DFT results

| Formula | Space group | Case | Theory | Remark | Magnetic moment [μ_B/atom] |
|---|---|---|---|---|---|
| Fe₂Al | I4/mmm, no. 139 | - | PBEsol | doubtful: it relaxed to a cell whose proportions differ from the given one's by over 8% | 1.17 |
| Fe6ZnGe | P4/mmm | - | PBEsol | - | 1.74 |
| CoCu₅Pd₃ | Imm2, no. 44 | - | PBEsol | - | 0.23 |
| KUF₆ (112̄0) | R3̄, no. 148 | 7.7 Å film | r2SCAN | - | 0.12 |
| Ir5CoAl4 | - | (110) film, about 8 Å thick, with Rh for the outermost Co | HISS | - | 0.25 |
| NpPd₃ (0001) | P6₃/mmc, no. 194 | 16.5 Å film | PBEsol | - | 0.85 |
| Pt₄NiCu₅ | - | (100)-oriented slab, about 13 Å thick (on the ordered crystal's own axes), with Ag for the outermost Cu | r2SCAN | - | 0.16 |
| TaMnRuGa | F-43m | - | LDA | - | 0.20 |
| V2Pd | P4/nmm | (100) surface, 7.4 Å film | LDA | - | 0.31 |
| VPtSe₄ | C2/m, no. 12 | - | BEEF-vdW | - | 0.17 |
| Tl₂ReBr₆ | C2/m, no. 12 | 2D sheet, 2 layers | vdW-DF2 | not the ground state | 0.33 |
| VO2 | I41/amd | - | HLE17 | - | 0.33 |
| Co₃Pt₂Al | - | (110)-oriented slab, about 8 Å thick ({110} on the underlying tetragonal axes), with Ti for the outermost Al | PBEsol | - | 0.70 |
| Cs₂TlMnCl₆ | - | (110)-oriented slab, about 8 Å thick (on the ordered crystal's own axes), with Br for the outermost Cl | r2SCAN | - | 0.40 |
| VTeSe₄ | C2/m, no. 12 | - | r2SCAN+D3(BJ) | - | 0.18 |
| plutonium tribromide (PuBr₃) | Cmcm, no. 63 | - | rVV10 | - | 1.25 |
| CaV₃O₈ (110) | C2/m, no. 12 | 4.7 Å film | PBEsol | - | 0.08 |
| silver nickelate (AgNiO₂) | C2/m, no. 12 | (100) facet, 5.2 Å film | PBEsol | - | 0.24 |
| Fe6CoPd5 | Immm | (001) surface, 5.6 Å film | PBEsol | - | 1.80 |
| VPdAu (110) | I4mm, no. 107 | 7.8 Å film | r2SCAN | - | 0.79 |
| CaPdMnGe₂ | I4̄m2, no. 119 | - | MS0 | - | 0.73 |
| ZrCr₅MoP₄ | Amm2, no. 38 | - | PBEsol | - | 0.15 |
| ScMnPt₂ | I4/mmm, no. 139 | - | HSE06 | - | 1.15 |
| Fe₄Co₃Pd (100) | I4/mmm, no. 139 | 7.7 Å film | HISS | - | 2.38 |